Calculations on CuAg3Au3In5 (space group P3m1) with HSEsol yield a volume per atom of 21.1 Å3/atom. With DFT-PBEsol, we obtain for ZrAgF6 (space group Fm-3m) a volume per atom of 18.4 Å3/atom. With DFT-HSE06, we obtain for V3GaC (space group Pm-3m) (remark: doubtful) a volume per atom of 13.2 Å3/atom. Calculations on Sr4Te3 (space group R-3m) (-2.4% uniaxial deformation along [1-100]) with DFT-PBEsol yield a volume per atom of 39.1 Å3/atom. Calculations on SrMgPd2Zn (space group I-4m2) with DFT-HSE06 yield a volume per atom of 21.2 Å3/atom. Calculations on AlS (space group I4/mmm) with TM yield a volume per atom of 17.0 Å3/atom. With DFT-PBEsol, we obtain for CuFeBr2I2 (space group P1) (biaxially strained by -1% in the (010) plane) a volume per atom of 30.9 Å3/atom. With r2SCAN+rVV10+SOC, we obtain for C6Cl4S6Os2 (space group C2/m) (at 2 GPa) a volume per atom of 23.2 Å3/atom.